Simulation summary

(benzene)(1,3-cyclohexadiene)ruthenium adsorbed on Co(0001), with a full layer of H in fcc hollows, adsorbed as the whole molecule, 1.19 per square nanometre / r2SCAN+rVV10 / minimum non-bonding separation of adsorbate H from surface Co: 2.75 angstrom / largest change in Ru–C bond distance upon adsorption: 0.020 angstrom / largest-magnitude change in C-C bond length on adsorption (signed): -0.010 angstrom